Simulation summary

Experiment gives Au (Fm-3m) a density of 19.32 g/cm³ (cast). With GGA-PBEsol, we obtain for bcc gold a calculated density of 19.20 g cm⁻³, an average nearest-neighbor distance ⟨d$_{NN}$⟩ of 2.808 Å, a cell parameter a of 3.242 Å and an average distance from the Au site to its 8 nearest neighbors of 2.808 Å.
With MACE-MPA-0 (machine-learned potential), we obtain for Ag$_4$Bi$_3$Sb (space group P-6m2, hexagonal) a min. optical phonon freq. at Γ (imag. as negative) of 33.60 cm^-1.
Calculations on PdSb (space group P63/mmc) (started as wurtzite) with GGA-PBEsol yield a formation enthalpy of -0.1 eV/atom.
With GGA-PBEsol, we obtain for MnCo3 (space group P4/mmm) (+2% biaxial strain in the (001) plane) a strain component in the direction normal to (001) of -2.427 %.